an O dangling bond (backed by two Hf) near the interface of amorphous HfO2 on monolayer WS2, 1.2 Å into the amorphous HfO2 from interface 1 by HSE06+D3(BJ) (remark: one site in one model; this method missed its lab check) → effective correlation energy U (charge 0) -0.46 eV